First-principles data

| compound | space group | system | method | remark | result |
|---|---|---|---|---|---|
| amorphous InGaZnO4 with a low mass density of 4.75 g cm⁻³ | - | Zn atom (neighbours O at 1.88, 1.89 and 1.92 Å; nearest metal Ga at 3.04 Å; 2.85 Å from the defect) at an O vacancy (charge +2; the missing O was bonded to 1 In and 3 Zn; nearest metals Zn at 2.0 Å, Zn at 2.5 Å, In at 2.5 Å, Zn at 2.9 Å and Zn at 3.2 Å) | LAK ΔSCF on r2SCAN geometries | not checked against measurements; a learned potential made the glass; without the cell's charged background, about 0.2 eV higher per unit of positive charge | core-level Zn 2p binding-energy shift (relative to its element's mean in the defect-free film) 0.80 eV |
| a Ge dangling bond (backed by two Ge and one Si) with B in place of the Ge near the interface of SiO2 on relaxed Si0.25Ge0.75(001) | - | 0.5 Å into the Si0.25Ge0.75 from interface 2 | hybrid DFT (HSE06) | one site in one model | net spin moment (charge state 0) 0.00 μB; length of the B atom's shortest bond, to Si (charge state 0) 2.005 Å; intrinsic atomic orbital (IAO) charge of the B atom (charge state 0) -0.39 e |
| silicon | - | As-As pair (As_Si–As_Si), net spin moment: 1 μB for charge +1, 0 μB for charge 0 | hybrid DFT (HSE06) | it has rearranged away from the named sites; the pair isn't bound at some charges; one vibration describes it poorly; from an extrapolated curve; such barriers missed their lab check, and real ones can be far lower | classical capture barrier from the configuration-coordinate curves (hole capture at charge 0) 0.00 eV |
| reaction Rh(acac)(cod)* → Rh(cyclo[CH2CH2CHCHCH2CHCHCH])(acac)* + H* on Rh(111) precovered with 5.7 CO per nm² | - | 1.57 nm² cell, acac: acetylacetonate, cod: 1,5-cyclooctadiene | harmonic transition-state theory on r2SCAN+rVV10//rev-vdW-DF2 | the same calculation in rev-vdW-DF2 missed its lab check on clean surfaces' barriers; the slab's lower magnetic state isn't used; may be too fast, as any rise to the separated fragments isn't counted | log10 of the forward rate constant in s⁻¹ (200 °C) 6.8; log10 of the forward rate constant in s⁻¹ (300 °C) 7.8; log10 of the forward rate constant in s⁻¹ (400 °C) 8.6 |
| bare Ir(111) surface | - | surface Ir atom (bonded to 9 Ir, and to C and Ni of the adsorbate; 0.2 Å above the adsorbate-free surface's top heavy atom; one of 2 alike) beside the adsorbed product of the step Ni(CO)4 → Ni(CO)3* + CO*, θ = 0.98 nm⁻² | PBEsol ΔSCF on r2SCAN+rVV10 geometries | its lab check passed, but had no case like this; the product may have lower forms | core-level Ir 4f7/2 binding energy (from the Fermi level, calibrated to one measured line) 60.83 eV; core-level Ir 4f7/2 binding-energy shift (relative to the substrate's own line) 0.02 eV |
| cubic cobalt disilicide | No. 225 | off-center F on the Co site | DFT (r2SCAN) | not checked against measurements | formation energy relative to that of F's most stable site (extreme Co-rich limit, where a native defect costs no energy) 0.21 eV |
| cubic ordered In0.25Al0.75P | No. 215 | Fe interstitial defect, ordered alloy | hybrid DFT (HSE06) | a lower state may be missing; this method missed its lab check on levels | zero phonon line (electron capture at charge +2) 1.57 eV; relaxation energy (electron capture at charge +2) 0.14 eV; mean phonon energy (electron capture at charge +2) 41 meV; lower bound on the Huang Rhys factor (electron capture at charge +2) 3.5; classical barrier to nonradiative capture (electron capture at charge +2) 3.61 eV; emission peak if radiative (electron capture at charge +2) 1.43 eV |
| a-InGaO (In:Ga = 1:5) | - | Ga atom (neighbours O at 1.82, 1.87 and 1.87 Å; H at 1.53 Å; nearest metal Ga at 3.13 Å; 1.53 Å from the defect) at interstitial H (charge -1; as H on metal; nearest metals Ga at 1.5 Å, In at 2.2 Å, Ga at 2.7 Å, Ga at 3.1 Å and Ga at 3.2 Å) | r2SCAN ΔSCF | not checked against measurements; a learned potential made the glass; usually not the lowest form at this charge; without the cell's charged background, about 0.2 eV higher per unit of positive charge | core-level Ga 2p binding-energy shift (relative to its element's mean in the defect-free film) -0.05 eV |
| gaseous SiH2(thf) | - | name: dihydrido(tetrahydrofuran)silicon | G0W0@ωB97X-D3(BJ)//ωB97X-D3(BJ) | not checked against measurements | binding energy of occupied level 12 (counted from the highest, with levels of like energy grouped) 20.8 eV; binding energy of occupied level 13 (counted from the highest, with levels of like energy grouped) 24.8 eV; binding energy of occupied level 14 (counted from the highest, with levels of like energy grouped) 26.1 eV; binding energy of occupied level 15 (counted from the highest, with levels of like energy grouped) 33.3 eV |
| W(110) + 7.1 S/nm² (adsorbed on the bare surface) | - | reaction 1/2 S2(g) → S(surface), surface unit cell of 0.85 nm² | rev-vdW-DF2//r2SCAN+rVV10 | r2SCAN+rVV10 missed its lab check | mean reaction energy (from zero up to this coverage) -3.67 eV; mean reaction energy (from 4.7 per nm² up to this coverage) -3.37 eV |
| Zn2SnO4 (P4122) with 25% W substitution for Sn (3.1×10²¹ cm⁻³) | - | periodic charge-neutral doping, pristine r2SCAN lattice constants, SOC not included | DFT (r2SCAN) | not checked against measurements; dopant states pin the Fermi level, so the carrier count is an estimate | mean energy of the minority-spin W d level in the conduction band (above the valence band edge) 4.57 eV; bottom of the minority-spin W d level in the conduction band (above the valence band edge) 3.94 eV; top of the minority-spin W d level in the conduction band (above the valence band edge) 5.21 eV; filling of the minority-spin W d level in the conduction band 0.0 %; share on W of the minority-spin W d level in the conduction band 65 % |
| rhombohedral barium titanate | - | Mo-for-Ti substitution | DFT (r2SCAN) | the spin is unsure | unpaired electrons (charge +2) 0.0; unpaired electrons (charge +1) 1; unpaired electrons (charge 0) 2; unpaired electrons (charge -1) 3; local moment on the Mo atom (charge +1, in its PAW sphere) 0.72 μB; local moment on the Mo atom (charge 0, in its PAW sphere) 1.38 μB |
| gallium nitride | - | In-F pair (In_Ga–F_N), lowest formation energy configuration for each q | hybrid DFT (HSE06) | not checked against measurements | change in formation energy at a hydrostatic volume change of -1.5% (charge 0) 207 meV; change in formation energy at a hydrostatic volume change of +1.5% (charge 0) -208 meV; change in formation energy at -2% biaxial strain in the (001) plane (charge 0) 208 meV; change in formation energy at +2% biaxial strain in the (001) plane (charge 0) -363 meV; change in formation energy at -1% strain under uniaxial stress along [100] in the most favourable orientation (charge 0) -16 meV; change in formation energy at +1% strain under uniaxial stress along [100] in the most favourable orientation (charge 0) -91 meV |
| pristine Ru(0001) | - | band of the bend of CH bonded to two C and Co (mixed with the C-C stretch of CH bonded to two C and Co; the 3rd highest in wavenumber of 6 such; 2 modes per cell) at the reacting site after the step CoCp(CO)2 → Co(C5H5)(CO)* + CO*, 1.0 nm² supercell | rev-vdW-DF2 | such values missed their lab check in r2SCAN+rVV10; the product may have lower forms | harmonic wavenumber (intensity-weighted mean) 1039 cm-1 |
| single Si vacancy in the near-interface region of HfSiO4 on (001)-oriented Si | - | in Si, 8.6 Å from interface 1 (upper Si(001) face in contact with HfSiO4), site coordinated by 4 Si | hybrid DFT (HSE06) | one site in one model | net spin moment (charge state +2) 0.00 μB; shortest distance across the vacancy, Si-Si (charge state +2) 3.82 Å |
| Li/Al co-doped rocksalt ZnO with 4.17% Li and 4.17% Al on the cation sites | - | zero stress, one Zn44Li2Al2O48 special quasirandom structure (SQS) | HSE06 on r2SCAN+rVV10 geometries | the same calculation in r2SCAN+rVV10 missed its lab check | energy relative to the wurtzite phase 236.0 meV per formula unit |
| a-InZnO (In:Zn = 1:1) | - | 36 In atoms, melt-quench model no. 6, without defects | DFT (r2SCAN) | such values missed their lab check, which had only other elements; a learned potential made the glass | mean size of the quadrupole coupling C_Q of ¹¹⁵In (over all) 206 MHz; mean size of the quadrupole coupling C_Q of ¹¹⁵In (over the 15 bonded to 5 O) 240 MHz; mean size of the quadrupole coupling C_Q of ¹¹⁵In (over the 19 bonded to 6 O) 166 MHz |
| self-trapped holes (a peroxide at charge +2) in amorphous In-Zn oxide (In:Zn = 5:1) | - | n-type limit (EF at the CBM), versus the ideal film | DD-PBE0 | a learned potential made the glass; not checked against measurements, and a related check on crystals missed | standard deviation over sites at the top of the valence band of the formation energy (charge +2) 0.53 eV |
| hydroxylated m-HfO2(-111) with 2.3 terminal OH, 2.3 bridging OH and 2.3 H2O per nm² | - | surface Hf atom (bonded to 6 O, and to O of the adsorbate; 1.9 Å below the adsorbate-free surface's top heavy atom) beside reacted hexafluoroacetylacetone (enol) (split into C5HF6O2 (on Hf) and H (on O)), θ = 0.76 nm⁻² | r2SCAN ΔSCF on r2SCAN+rVV10 geometries | its lab check passed, but had no case like this; other products may be lower; less sure for a transition metal in a compound | core-level Hf 4f7/2 binding-energy shift (relative to the substrate's own line) 0.48 eV; initial-state part of the Hf 4f7/2 shift (relative to the substrate's own line) 0.37 eV; final-state (screening) part of the Hf 4f7/2 shift (relative to the substrate's own line) 0.11 eV |
| hydroxylated α-cristobalite SiO2(101) (single silanols, 4.9 OH/nm²) | - | reaction O-SiHCl2* + H2O → O-SiCl2(OH)* + H2 (co-reactant's ligand exchange; following O-H* + SiHCl3 → O-SiHCl2* + HCl; the grafted Si is bonded to one O of the surface), 1.63 nm² surface cell | HSE06-D3(BJ)//r2SCAN+rVV10 with a CCSD(T) cluster correction | not checked against measurements | adsorption energy before reaction (negative if bound) -0.68 eV; reaction energy (from the separated reactants to the separated products) -1.16 eV; reaction energy (from the separated reactants to the adsorbed products, before desorption) -1.24 eV; desorption energy of the gaseous product 0.07 eV |
| m-HfO2(001) between two TaN(001) contacts | - | interstitial O (3.4 Å into the electrode from the electrode's outer plane; nearest its centre are O at 0.0 Å, Ta at 2.0 Å and Ta at 2.0 Å) in a stack | PBEsol on r2SCAN geometries | atoms' shifts narrowly missed their lab check; one small model of the interface; the stack has a lower, rebuilt form; includes a wider rearrangement of the stack | initial-state Ta 4f binding-energy shift caused by the defect (one atom 3.5 Å from the defect's centre, the higher in value of 2 sorts there) 0.11 eV; initial-state N 1s binding-energy shift caused by the defect (one atom 3.5 Å from the defect's centre) 0.28 eV; initial-state Ta 4f binding-energy shift caused by the defect (one atom 3.6 Å from the defect's centre) 0.24 eV |
| clean hexagonal La2O3(0001) slab | - | ordered monolayer of the sulfonic acid C10H5F17O3S (R-SO3H → RSO3* + H*, R = 1H,1H,2H,2H-perfluorodecyl, H* on a surface anion) | rev-vdW-DF2 | this kind of calculation missed its lab check; at one density or more, includes a rearrangement of the surface | packing density with the lowest energy per molecule (out of 2.49, 2.99 and 3.74) 3.74 molecules/nm² |
| metal-ferroelectric-metal stack of (001)-oriented Pca2_1 Hf0.5Zr0.5O2 and Rh(001) electrodes at zero bias | - | 8 cation layers thick, ordered alloy, fcc Rh strained to match the film, abrupt interfaces, single domain, polarization relative to cubic fluorite | RPBE on r2SCAN+rVV10 geometries | the same calculation in HSE06 missed its lab check; the electrode is strained by up to 6.2%; an electrode reconstructed | electron barrier (interface that the polarization points away from) 1.92 eV; electron barrier (interface that the polarization points toward) 2.57 eV; hole barrier (interface that the polarization points away from) 2.23 eV; hole barrier (interface that the polarization points toward) 1.58 eV |
| shorted FeCAP made of (001)-oriented Pca21 Hf0.5Zr0.5O2 and W(110) electrodes | - | 8 cation planes thick, ordered alloy, bcc W strained to fit the film, abrupt single-domain model, polarization counted from cubic fluorite, with Ta in place of the metal of the electrode's first plane at its top interface, polarized toward the top interface, at the interface that the polarization points toward | r2SCAN+rVV10 | not checked against measurements | distance from the film's outermost cations to the electrode's first plane 2.64 Å; buckling of the electrode's first plane 0.43 Å; Bader charge of the nearer half of the electrode 1.72 e/nm²; mean Bader charge of the film's outermost O -1.33 e; greatest height of the film's O beyond its outermost cations 1.25 Å |
| Mo((CH3)3CN)2Cl2* → Mo((CH3)3CN)Cl2* + (CH3)3CN* on Mo(110) with 11.4 Si nm⁻² preadsorbed | - | 1.75 nm² surface supercell | optB88-vdW//rev-vdW-DF2 | the same calculation in rev-vdW-DF2 missed its lab check on clean surfaces' barriers; the barrier may be too high, as the path starts above the reactants' lowest state; the surface itself rearranges; the clean surface was searched harder than the layer | energy of the transition state less that on the clean surface, both relative to the gas 3.46 eV |
| zinc blende boron nitride | - | H-Mg pair (H_i–Mg_B), lowest formation energy configuration for each q | DFT (r2SCAN) | not checked against measurements | relaxation volume (charge -2, Fermi level at the valence band top) 15.1 Å³; relaxation volume (charge -2, Fermi level at the conduction band bottom) 14.0 Å³; slope of the formation energy with tensile biaxial strain in the (001) plane (charge -2, Fermi level at the valence band top, minimum over orientations) -590 meV/%; slope of the formation energy with tensile biaxial strain in the (001) plane (charge -2, Fermi level at the valence band top, maximum over orientations) -557 meV/%; slope of the formation energy with tensile strain under uniaxial stress along [110] (charge -2, Fermi level at the valence band top, minimum over orientations) -315 meV/%; slope of the formation energy with tensile strain under uniaxial stress along [110] (charge -2, Fermi level at the valence band top, maximum over orientations) -276 meV/% |
| Si3≡Si• center with its central Si replaced by B near the interface between HfO2 and Si(001) | - | depth 0.7 Å in the Si, lower (001) face against HfO2, interface 2 | hybrid DFT (HSE06) | one site in one model; one charge is only metastable; this method missed its lab check | transition level above valence band of Si (-1/-2) 1.35 eV |
| Ti2AlC | P63/mmc | MAX-phase structure, in tension along [2-1-10], other stresses relaxed | RPBE | - | true tensile stress (at 15% tensile strain) 26.7 GPa; true tensile stress (at 17.5% tensile strain) 28.7 GPa; true tensile stress (at 20% tensile strain) 29.8 GPa; true tensile stress (at 21.2% tensile strain) 29.7 GPa; true tensile stress (at 22.5% tensile strain) 28.6 GPa |
| a-InGaO (In:Ga = 3:1) | - | In atom (bonded to 6 O; 4.00 Å from the defect) at an O vacancy with one H 3.7 Å away (charge -1; as H on metal; the missing O was bonded to 2 In and 1 Ga; the metals nearest to the vacant site are In at 2.0 Å, In at 2.0 Å, In at 3.4 Å, In at 3.4 Å and In at 3.5 Å) | DFT (r2SCAN) | such values missed their lab check, which had only other elements; a learned potential made the glass; metals trap two of the electrons, and in HSE06 such forms are almost never as stable as charge +1 | quadrupole coupling C_Q of ¹¹⁵In 200 MHz; field-gradient asymmetry η 0.57 |
| a-InGaO (In:Ga = 1:1) | - | O atom (bonded to 1 In and 2 Ga; 1.87 Å from the defect) at an O vacancy (charge +2; the missing O was bonded to 3 Ga; nearest metals Ga at 2.0 Å, Ga at 2.2 Å, Ga at 2.3 Å, Ga at 3.2 Å and In at 3.5 Å) | DFT (r2SCAN) | not checked against measurements; a learned potential made the glass; without the cell's charged background, about 0.2 eV higher per unit of positive charge; with the core hole its sign may differ | initial-state O 1s binding-energy shift (relative to its element's mean in the defect-free film) -0.02 eV; initial-state O 1s binding-energy shift (relative to the same atom without the defect) 0.31 eV |
| a single Zn adatom on TiN(111), with a full layer of F in the places of the next N | - | - | r2SCAN+rVV10 | this method missed its lab check on metal adatoms; an idealized termination | adsorption energy from the free atom (negative if bound) -0.113 eV |
| Mo_Si near the a-SiO2/monolayer MoS2 interface | - | at a depth of 6.9 Å in amorphous SiO2 from interface 2, 4-fold coordinated by O | HSE06+D3(BJ) | one site in one model; includes a wider rearrangement of the stack; this method missed its lab check | effective correlation energy U (charge 0) 2.98 eV |